{"compound": "vacuum-separated Hf0.5Zr0.5O2 (001) slab containing 6 cation layers and constructed from the monoclinic structure (space group P21/c)", "system": "Hf/Zr planar ordering, 2×1 surface supercell, bare, 1 Sr_Hf and 1 V_O per 53 Å² cell, dopants in the central layers", "method": "PBEsol on r²SCAN+rVV10 geometries", "remark": "not checked against measurements; its sign can depend on which middle layer the dopants took", "dopant-induced change in the vacuum energy difference across the slab (surface with higher E_vac before doping minus the opposite surface) [eV]": -0.52}
{"compound": "monoclinic hafnium oxide", "space_group": "P2_1/c", "system": "sulfur-sulfur pair (S_O–S_O), charge +1, spin 1/2, on the O site with 3 Hf at a mean 2.08 Å and the O site with 3 Hf at a mean 2.08 Å, about C1 symmetry, nucleus: S with 3 Hf at 2.42 to 2.60 Å, 1 S at 2.54 Å and 4 O at 2.60 to 2.78 Å, part of the defect and with the most spin", "method": "HSE", "remark": "this charge is never the stable one", "³³S nuclear quadrupole coupling constant [MHz]": -25.3, "EFG asymmetry parameter η": 0.25, "local spin population from Voronoi analysis [electrons]": 0.474, "integrated s spin density inside the atomic PAW sphere [electrons]": 0.012, "p contribution to the site's PAW-sphere spin magnetisation [electrons]": 0.329, "atomic d spin population ρd (PAW sphere) [electrons]": 0.002}
{"compound": "Ru(CO)5* → Ru(CO)4* + CO* on Ru(0001) precovered with 7.5 H atoms/nm²", "system": "A = 1.59 nm²", "method": "rev-vdW-DF2", "remark": "this method missed its lab check on clean surfaces' barriers; a ligand is bound by another atom than usual; it may split as it lands", "activation energy from the adsorbed reactant [eV]": 0.19}
{"compound": "rhodium", "space_group": "Fm-3m", "system": "brittle cleavage on a (111) plane containing an interstitial boron layer, boron sheet concentration 4.0/nm², equivalent to 1 in every 4 primitive planar cells, neutral supercell, split at an interlayer distance of 2.19 Å", "method": "r²SCAN", "remark": "not checked against measurements; r2SCAN probably overstates the clean faces' magnetism", "change in work of separation per B solute atom vs. the undoped crystal, without surface relaxation [eV]": 0.05, "peak tensile stress in unrelaxed cleavage [GPa]": 33.6, "relative shift of the maximum traction from the pure-crystal value [%]": -2.6}
{"compound": "reaction Ni(acac)2(g) + SiH3CH3(g) → NiSi(s) + 2 Hacac(g) + 1/5 CH2CCHCCH(g) + 8/5 H2(g)", "system": "Hacac: acetylacetone (enol), acac: acetylacetonate", "method": "r²SCAN+rVV10//rev-vdW-DF2", "remark": "this method missed its lab check, putting depositions too far uphill", "electronic reaction energy ΔEr [eV]": 0.29, "reaction free energy at 200 °C with each gas at 1 bar [eV]": -1.05, "reaction free energy at 300 °C with each gas at 1 bar [eV]": -1.29, "reaction free energy at 400 °C with each gas at 1 bar [eV]": -1.54}
{"compound": "c-silicon", "system": "interstitial calcium, charge 0, spin 1, about C3v symmetry, nucleus: Si with 4 Si at 2.36 Å, 7.07 Å from the atom with the most spin, mean of 6 alike", "method": "r²SCAN on HSE06 geometries", "remark": "probably depends on the cell's size; rough, as it's sensitive to the k-mesh; the isotropic part lacks core polarization", "²⁹Si Fermi contact term [MHz]": -10.1, "²⁹Si anisotropic hyperfine parameter b (with A∥ = a + 2b) [MHz]": -0.10}
{"compound": "RuO4 adsorbed on NH2/NH3-terminated GaN(0001), 3 NH2 and 1 NH3 per 4 top Ga atoms", "system": "adsorbed without dissociation, 0.95/nm²", "method": "r²SCAN+rVV10", "remark": "not checked against measurements; the gap nearly closes, so it's sensitive to the cell and method; the slab has an unscreened polarization field", "adsorption energy (negative if bound) [eV]": -0.47}
{"compound": "a-SiO2 terminated by OH at an areal density of 4.1 nm⁻²", "system": "band of the Si-O stretch of O bonded to Hf and Si (the higher in wavenumber of 2 such; one mode per cell) at the reacting site after the step (O)2Hf(NEtMe)2* + H2O → (O)2Hf(NEtMe)(OH)* + HNEtMe (earlier: Hf(NEtMe)4 binds at O-H and loses NEtMe as HNEtMe, then the grafted group loses NEtMe as HNEtMe to another O-H), simulation cell of 1.5 nm²", "method": "rev-vdW-DF2", "remark": "such values missed their lab check in r2SCAN+rVV10; one small patch, and a learned potential made the glass; the product may have lower forms", "harmonic wavenumber [cm⁻¹]": 1037}
{"compound": "Cl:Si0.5Ge0.5(100)-(2×1) with both atoms of every dimer singly Cl-terminated", "system": "O atom (in O3Ru; bonded to Ru, and to 2 Si of the surface) of reacted RuO4 (split into O2Ru (on Ge and Si), O (on Ge and Si) and O (on Si)), 0.82 nm⁻² coverage", "method": "r²SCAN ΔSCF on r²SCAN+rVV10 geometries", "remark": "not checked against measurements; one random arrangement of the alloy; other products may be lower", "EB(O 1s) − EB(O 1s, O bonded to Ru in RuO4 gas) [eV]": -1.36, "O 1s BE shift, initial-state part (reference: O bonded to Ru in gas-phase RuO4) [eV]": 0.07, "O 1s BE shift due to final-state effects, referenced to O bound to Ru in RuO4 vapor [eV]": -1.43}
{"compound": "oxygen vacancy near the a-La2O3/a-HfO2 interface", "system": "d = 3.2 Å from interface 1 into a-HfO2, local coordination 4 × Hf, EF = EV (a-La2O3), μ ref. O2 molecule", "method": "r²SCAN", "remark": "one site in one model; not checked against measurements", "formation energy of the defect with charge q = +1 [eV]": 3.61, "formation energy of the defect with charge q = 0 [eV]": 6.32}
{"compound": "amorphous oxide of Ga and Zn in the atomic ratio 2:1", "system": "O atom (bonded to 1 Ga and 2 Zn; 2.79 Å from the defect) at an O vacancy holding one H (charge +1; as H on metal; the missing O was bonded to 2 Ga and 2 Zn; nearest metals Ga at 1.7 Å, Ga at 2.2 Å, Zn at 2.5 Å, Zn at 2.5 Å and Zn at 2.9 Å)", "method": "r²SCAN", "remark": "not checked against measurements; a learned potential made the glass; without the cell's charged background, about 0.2 eV higher per unit of positive charge; with the core hole its sign may differ", "initial-state O 1s core-level binding energy shift relative to the O average in the defect-free film [eV]": -0.05, "initial-state oxygen 1s core-electron binding energy minus that of the same atom without the defect [eV]": 0.28}
{"compound": "short-circuited Pt(111)/wurtzite Al0.67Sc0.33N(0001)/Pt(111) capacitor", "system": "8 cation planes, zigzag-chain ordering, coherently strained fcc Pt, abrupt single-domain, Ti-substituted first electrode plane at the top interface, P away from the top interface", "method": "spin-polarized r²SCAN+rVV10 on geometries relaxed without spin", "remark": "the same calculation in HSE06 missed its lab check; an electrode reconstructed", "electron injection barrier at the electrode from which the polarization points away [eV]": 0.54, "Φn (P pointing toward the interface) [eV]": 2.28, "hole injection barrier at the electrode from which the polarization points away [eV]": 2.87, "depth of the valence-band maximum below the electrode Fermi level (P toward the interface) [eV]": 1.14}